First-principles data

Formula	Space group	Case	Method	Remark	me* [m0]
orthorhombic Ag2SiTe3	Cmc2_1, orthorhombic	-	HSE06	-	0.15
monoclinic W2S3Te	C2/m, monoclinic	atomically thin sheet, 3 monolayers	BEEF-vdW	-	0.56
monoclinic Mo3S2Se3Te	Cm, monoclinic	-	HSE06+D3(BJ)	doubtful	0.58
CaAg2GeS4	I222	-	HSE12s	-	0.26
monoclinic InRhF6	C2/m, monoclinic	-	r2SCAN+D3(BJ)	doubtful	2.04
rhombohedral CdGaSbTe	R3m, rhombohedral	-	TASK	-	0.05
monoclinic Hf2TiSnS8	C2/m, monoclinic	atomically thin sheet, 2 monolayers	optB88-vdW	-	0.37
monoclinic Mg3La3Cu3As2P4	Cm, monoclinic	-	HSE06	doubtful	0.48
triclinic Ba4Si2SeS7	P1, triclinic	-	PBEsol	-	0.77
monoclinic Hf2ZrTiPt4S16	C2/m, monoclinic	-	AK13	doubtful	1.06
Sn5S8Se2	C2/m	sheet, 1 layer	LDA	doubtful	0.37
rhombohedral Rb4KH5	R-3m, rhombohedral	-	OFR2	doubtful	0.51
monoclinic ScSbO4	P2_1/c, monoclinic	-	LDA	-	0.45
orthorhombic InGaSSe	Pmn2_1, orthorhombic	-	LDA	-	0.23
monoclinic SnWMoS6	Cm, monoclinic	atomically thin sheet, 2 monolayers	rev-vdW-DF2	-	1.51
SiAsS	P-1	sheet, 4 layers	LDA	doubtful: the cell may not be fully relaxed	0.30